First-principles data

r2SCAN run on SrGd₂F₈ (space group C2/m) finished: energy above hull (E_hull) = 26 meV atom⁻¹, cohesive energy per atom = 5.87 eV atom⁻¹, crystal density = 6.10 g/cm^3